First-principles data

- CaUO$_{4}$ (space group R$\bar{3}$m): r²SCAN total magnetic moment per atom 0.00 Bohr magnetons per atom
- Ce2HfO5 (space group Pnma): r²SCAN (remark: the magnetic order is undecided) total magnetic moment per atom 0.25 Bohr magnetons per atom
- LaAgTeS (space group R-3m): r2SCAN+rVV10 total magnetic moment per atom 0.00 Bohr magnetons per atom
- Ca$_{3}$CdTe$_{4}$O$_{16}$ (space group P2): r²SCAN total magnetic moment per atom 0.00 Bohr magnetons per atom
- Ag$_{7}$Te$_{4}$ (space group P4$_{3}$32): r2SCAN+rVV10 total magnetic moment per atom 0.00 Bohr magnetons per atom
- Cs2MgTe2 (space group Pnnm): r2SCAN+rVV10 total magnetic moment per atom 0.00 Bohr magnetons per atom
- BaSiC$_{3}$ (space group P6/mmm): r²SCAN total magnetic moment per atom 0.00 Bohr magnetons per atom
- wolframite-type NiMoO4 (space group P2/c): r2SCAN+rVV10 total magnetic moment per atom 0.00 Bohr magnetons per atom